Calculated properties

LAK on r2SCAN geometries predicts that an O atom (bonded to 2 In, 1 Ga and 1 Zn; to 1 In, 1 Ga and 2 Zn without the defect; 2.71 Å from the defect) at interstitial H (charge +1; as a hydroxyl; nearest metals Zn at 2.5 Å, In at 2.6 Å, Ga at 2.7 Å, In at 2.8 Å and Zn at 2.9 Å) in amorphous InGaZnO_x (In/Ga/Zn molar ratio 1/1/4) (remark: such values missed their lab check; a learned potential made the glass) has a NQCC C_Q for ¹⁷O of 2.14 MHz. r2SCAN with semicore states predicts that an O atom (bonded to 3 In and 1 Zn at 2.08 to 2.33 Å) in amorphous InGaZnO4 (pristine structure from quench run 3) (remark: such values missed their lab check; a learned potential made the glass) has a NQCC C_Q for ¹⁷O of 3.39 MHz. r²SCAN gives an O atom (bonded to 2 In and 1 Ga at 1.81 to 2.19 Å) in amorphous InGaZnO_x (In/Ga/Zn molar ratio 2/1/1) (pristine structure from quench run 7) (remark: such values missed their lab check; a learned potential made the glass) a NQCC C_Q for ¹⁷O of 4.69 MHz and a quadrupolar asymmetry parameter η_Q of 0.72. r²SCAN predicts that an O atom (bonded to 1 In, 1 Ga and 1 Zn; 2.83 Å from the defect) at interstitial H (charge +1; as a hydroxyl; nearest metals Ga at 2.4 Å, In at 2.6 Å, In at 2.7 Å, In at 2.8 Å and In at 3.1 Å) in amorphous InGaZnO_x (In/Ga/Zn molar ratio 2/1/3) (remark: such values missed their lab check; a learned potential made the glass) has a NQCC C_Q for ¹⁷O of 3.02 MHz and a quadrupolar asymmetry parameter η_Q of 0.34. HSE06 on r2SCAN geometries gives an O atom (bonded to 2 Ga; to 1 In and 2 Ga without the defect; 1.52 Å from the defect) at interstitial H (charge -1; as a hydroxyl; nearest metals Ga at 2.5 Å, Ga at 2.5 Å, Ga at 2.7 Å, Ga at 3.0 Å and Ga at 3.1 Å) in amorphous In-Ga-O with In:Ga = 1:5 (remark: such values missed their lab check; a learned potential made the glass; metals trap two of the electrons, and in HSE06 such forms are almost never as stable as charge +1; includes a lasting rearrangement of the glass) a NQCC C_Q for ¹⁷O of 4.40 MHz. LAK on r2SCAN geometries gives an O atom (bonded to 1 In and 3 Zn; 3.11 Å from the defect) at interstitial H (charge -1; as H on metal; nearest metals Ga at 1.6 Å, Zn at 1.9 Å, Ga at 2.5 Å, Zn at 3.2 Å and Zn at 3.5 Å) in amorphous In-Ga-Zn oxide (In:Ga:Zn = 1:3:6) (remark: such values missed their lab check; a learned potential made the glass; usually not the lowest form at this charge) a NQCC C_Q for ¹⁷O of 3.22 MHz. HSE06 on r2SCAN geometries predicts that an O atom (bonded to 1 In and 3 Zn; to 1 In and 4 Zn without the defect; 3.30 Å from the defect) at an O vacancy holding two H (charge +2; as one H on metal and a hydroxyl; the missing O was bonded to 1 In and 3 Zn; nearest metals Zn at 1.9 Å, Zn at 1.9 Å, In at 2.4 Å, Zn at 2.5 Å and Zn at 3.0 Å) in amorphous In-Zn-O with In:Zn = 1:3 (remark: such values missed their lab check; a learned potential made the glass) has a NQCC C_Q for ¹⁷O of 2.11 MHz. HSE06 on r2SCAN geometries gives an O atom (bonded to 1 In and 2 Ga; 3.41 Å from the defect) at an O vacancy (charge +2; the missing O was bonded to 1 In and 2 Ga; nearest metals Ga at 2.3 Å, Ga at 2.3 Å, Ga at 2.6 Å, Ga at 2.8 Å and In at 3.1 Å) in amorphous In-Ga-O with In:Ga = 1:1 (remark: such values missed their lab check; a learned potential made the glass) a NQCC C_Q for ¹⁷O of 2.58 MHz. r²SCAN gives an O atom (bonded to 2 In and 1 Ga; 3.13 Å from the defect) at an O vacancy (charge 0; the missing O was bonded to 3 In; nearest metals In at 1.8 Å, In at 1.8 Å, In at 2.1 Å, Ga at 3.6 Å and Zn at 3.7 Å) in amorphous InGaZnO_x (In/Ga/Zn molar ratio 3/1/2) (remark: such values missed their lab check; a learned potential made the glass) a NQCC C_Q for ¹⁷O of 5.17 MHz and a quadrupolar asymmetry parameter η_Q of 0.26. r²SCAN predicts that an O atom (bonded to 1 Ga and 2 Zn at 1.82 to 1.97 Å) in amorphous InGaZnO_x (In/Ga/Zn molar ratio 2/2/1) (pristine structure from quench run 6) (remark: such values missed their lab check; a learned potential made the glass) has a NQCC C_Q for ¹⁷O of 4.42 MHz and a quadrupolar asymmetry parameter η_Q of 0.54. r²SCAN gives an O atom (bonded to 3 In and 1 Zn; 3.92 Å from the defect) at interstitial H (charge -1; as H on metal; nearest metals In at 1.8 Å, In at 2.0 Å, In at 3.0 Å, Ga at 3.0 Å and Zn at 3.2 Å) in amorphous InGaZnO_x (In/Ga/Zn molar ratio 2/1/2) (remark: such values missed their lab check; a learned potential made the glass; usually not the lowest form at this charge) a NQCC C_Q for ¹⁷O of 3.79 MHz and a quadrupolar asymmetry parameter η_Q of 0.44. r²SCAN gives an O atom (bonded to 1 In and 3 Zn at 1.89 to 2.13 Å) in amorphous InGaZnO_x (In/Ga/Zn molar ratio 4/2/3) (pristine structure from quench run 3) (remark: such values missed their lab check; a learned potential made the glass) a NQCC C_Q for ¹⁷O of -2.58 MHz and a quadrupolar asymmetry parameter η_Q of 0.58. LAK on r2SCAN geometries predicts that an O atom (bonded to 1 Ga and 2 Zn; 2.80 Å from the defect) at interstitial H (charge -1; as H on metal; nearest metals Zn at 1.7 Å, Zn at 1.8 Å, Zn at 2.6 Å, Zn at 3.3 Å and Zn at 3.3 Å) in amorphous Ga-Zn oxide (Ga:Zn = 1:5) (remark: such values missed their lab check; a learned potential made the glass; usually not the lowest form at this charge) has a NQCC C_Q for ¹⁷O of 3.87 MHz. HSE06 on r2SCAN geometries gives an O atom (bonded to 2 In and 2 Zn; 3.63 Å from the defect) at interstitial H (charge +1; as a hydroxyl; nearest metals Ga at 2.4 Å, Zn at 2.6 Å, In at 2.6 Å, Ga at 2.7 Å and Zn at 2.9 Å) in amorphous InGaZnO_x (In/Ga/Zn molar ratio 1/3/2) (remark: such values missed their lab check; a learned potential made the glass) a NQCC C_Q for ¹⁷O of -2.37 MHz. HSE06 on r2SCAN geometries predicts that an O atom (bonded to 1 In, 1 Ga and 1 Zn; 3.45 Å from the defect) at interstitial H (charge +1; as a hydroxyl; nearest metals Ga at 2.4 Å, Zn at 2.5 Å, Zn at 2.6 Å, Zn at 2.8 Å and Ga at 2.9 Å) in amorphous InGaZnO_x (In/Ga/Zn molar ratio 1/1/2) (remark: such values missed their lab check; a learned potential made the glass) has a NQCC C_Q for ¹⁷O of 4.72 MHz. r2SCAN with semicore states predicts that an O atom (bonded to 1 In and 3 Zn at 1.98 to 2.10 Å) in amorphous In-Zn-O with In:Zn = 1:1 (pristine structure from quench run 3) (remark: such values missed their lab check; a learned potential made the glass; the sign means little, as η is near 1) has a NQCC C_Q for ¹⁷O of 2.09 MHz. r²SCAN gives an O atom (bonded to 1 In and 3 Zn; 2.87 Å from the defect) at interstitial H (charge -1; as a hydroxyl; nearest metals Zn at 2.4 Å, Zn at 2.4 Å, Zn at 2.6 Å, Zn at 2.8 Å and Zn at 2.9 Å) in amorphous In-Zn oxide (In:Zn = 1:5) (remark: such values missed their lab check; a learned potential made the glass; it may ionize in a larger cell; metals trap two of the electrons, and in HSE06 such forms are almost never as stable as charge +1; includes a lasting rearrangement of the glass) a NQCC C_Q for ¹⁷O of -2.43 MHz and a quadrupolar asymmetry parameter η_Q of 0.45. r²SCAN predicts that an O atom (bonded to 4 In; 3.97 Å from the defect) at interstitial H (charge -1; as a hydroxyl; nearest metals In at 2.6 Å, In at 2.6 Å, In at 2.8 Å, In at 2.9 Å and In at 3.0 Å) in amorphous In-Ga-Zn oxide (In:Ga:Zn = 10:1:1) (remark: such values missed their lab check; a learned potential made the glass; it may ionize in a larger cell; metals trap two of the electrons, and in HSE06 such forms are almost never as stable as charge +1; includes a lasting rearrangement of the glass) has a NQCC C_Q for ¹⁷O of 2.12 MHz and a quadrupolar asymmetry parameter η_Q of 0.80. r²SCAN predicts that an O atom (bonded to 2 Ga and 1 Zn at 1.83 to 2.16 Å) in amorphous Ga-Zn-O with Ga:Zn = 2:1 (pristine structure from quench run 1) (remark: such values missed their lab check; a learned potential made the glass) has a NQCC C_Q for ¹⁷O of 3.75 MHz and a quadrupolar asymmetry parameter η_Q of 0.75. HSE06 on r2SCAN geometries predicts that an O atom (of a hydroxyl; neighbours In at 2.23 Å (which has 6 O), In at 2.28 Å (6 O), In at 2.29 Å (6 O); H at 0.986 Å; 0.99 Å from the defect) at interstitial H (charge +1; as a hydroxyl; nearest metals In at 2.9 Å, In at 2.9 Å, In at 2.9 Å, In at 3.1 Å and In at 3.1 Å) in amorphous In2O3 (remark: such values missed their lab check; a learned potential made the glass) has a NQCC C_Q for ¹⁷O of -5.44 MHz and a quadrupolar asymmetry parameter η_Q of 0.26. r²SCAN predicts that an O atom (bonded to 2 In and 1 Ga at 1.81 to 2.09 Å) in amorphous In-Ga oxide (In:Ga = 3:1) (defect-free, quenched sample 1) (remark: such values missed their lab check; a learned potential made the glass) has a NQCC C_Q for ¹⁷O of 5.65 MHz and a quadrupolar asymmetry parameter η_Q of 0.30. r²SCAN gives an O atom (neighbours Ga at 1.83 Å (which has 4 O), Ga at 2.02 Å (5 O), In at 2.29 Å (5 O), In at 2.49 Å (5 O); 2.78 Å from the defect) at an O vacancy holding two H (charge 0; as two H on metals; the missing O was bonded to 3 In; nearest metals In at 2.1 Å, In at 2.1 Å, In at 2.1 Å, Ga at 3.2 Å and Zn at 3.7 Å) in amorphous InGaZnO_x (In/Ga/Zn molar ratio 1/2/1) (remark: such values missed their lab check; a learned potential made the glass) a NQCC C_Q for ¹⁷O of -2.96 MHz and a quadrupolar asymmetry parameter η_Q of 0.12. r²SCAN predicts that an O atom (bonded to 2 In and 2 Zn; to 1 In and 2 Zn without the defect; 2.63 Å from the defect) at an O vacancy holding two H (charge 0; as two H on metals; the missing O was bonded to 4 In; nearest metals In at 2.1 Å, In at 2.2 Å, In at 2.7 Å, In at 3.0 Å and In at 3.5 Å) in amorphous In-Zn-O with In:Zn = 2:1 (remark: such values missed their lab check; a learned potential made the glass; the structure isn't a minimum in HSE06) has a NQCC C_Q for ¹⁷O of -3.57 MHz and a quadrupolar asymmetry parameter η_Q of 0.13.